Compound  System  Functional  Result
second intermediate formed when OH⁻ cleaves the Si-Si bond of Si(OH)$_3$-Si(SiH$_3$)$_3$ (cluster model of silicon) in water  3 further explicit waters, etchant at 1 mol/L, associative path; at this point: with the bond broken and a new group on the center  ωB97M-V/SMD//B3LYP-D4  partial charge on the central Si from IAO population analysis 1.93 e; net atomic charge of the leaving Si from IAO population analysis -0.53 e
second intermediate in the aqueous cleavage of the Si-H bond of SiH(GeH3)(OH)-H (a cluster model of SiGe) by F⁻  3 further explicit waters, etchant at 1 mol/L, associative path; at this point: with the bond broken and a new group on the center  ωB97M-V/SMD//B3LYP-D4  partial charge on the central Si from IAO population analysis 1.32 e; net atomic charge of the leaving H from IAO population analysis -0.55 e; Wiberg bond order of the new Si–F bond 0.59
transition state 3 of the SiH$_2$(OH)-SnH$_3$ + HF$_2$⁻ reaction in water (Si–Sn scission pathway, cluster model of SiGeSn)  3 further explicit waters, etchant at 1 mol/L, associative path; at this point: Si-F forms and H transfer  ωB97M-V/SMD//B3LYP-D4  partial charge on the central Si from IAO population analysis 1.42 e; net atomic charge of the leaving Sn from IAO population analysis -0.08 e; Si-F Wiberg bond order (forming bond) 0.20
second intermediate formed when OH⁻ cleaves the Si-Si bond of Si(SiH$_3$)(OH)$_2$-SiH$_3$ (cluster model of silicon) in water  2 further explicit waters, etchant at 1 mol/L, associative path; at this point: with the bond broken and a new group on the center  ωB97M-V/SMD//B3LYP-D4  partial charge on the central Si from IAO population analysis 1.52 e; net atomic charge of the leaving Si from IAO population analysis -0.27 e
second intermediate in the aqueous cleavage of the Si-H bond of SiH(NH2)2-H (a cluster model of hydrogen-rich nitride or polysilazane) by OH⁻  3 further explicit waters, etchant at 1 mol/L, associative path; at this point: with the bond broken and a new group on the center  ωB97M-V/SMD//B3LYP-D4  partial charge on the central Si from IAO population analysis 1.58 e; net atomic charge of the leaving H from IAO population analysis -0.51 e; Wiberg bond order of the new Si–O bond 0.80
second intermediate in the aqueous cleavage of the Si-Si bond of Si(OH)3-SiH2CH3 (a cluster model of carbon-doped silicon) by F⁻  3 further explicit waters, etchant at 1 mol/L, associative path; at this point: with the bond broken and a new group on the center  ωB97M-V/SMD//B3LYP-D4  partial charge on the central Si from IAO population analysis 1.98 e; net atomic charge of the leaving Si from IAO population analysis 0.04 e; Wiberg bond order of the new Si–F bond 0.61
third transition state (TS3) in the aqueous cleavage of the Si-Si bond of Si(SiH$_3$)$_3$-SiH$_3$, a cluster model of silicon, by NH$_2$O⁻  3 further explicit waters, etchant at 1 mol/L, associative path; at this point: H transfer  ωB97M-V/SMD//B3LYP-D4  partial charge on the central Si from IAO population analysis 0.48 e; net atomic charge of the leaving Si from IAO population analysis 0.05 e
the second transition state in the aqueous cleavage of the Si-Si bond of Si(OH)-Si at a corner of a ten-atom cage cut from silicon and capped with H, as on a (111) face (a cluster model of silicon) by HF with H3O⁺  3 further explicit waters, etchant at 1 mol/L, its parts already together, associative path; at this point: Si-Si breaks and 3 H transfers  ωB97M-V/SMD//B3LYP-D4  partial charge on the central Si from IAO population analysis 1.13 e; net atomic charge of the leaving Si from IAO population analysis -0.27 e